According to PBEsol, B2 TiOs in Pm-3m has a dimensionless electron–phonon coupling λel-ph of 0.096 and an electron mean free path at 300 K of 54.91 nm.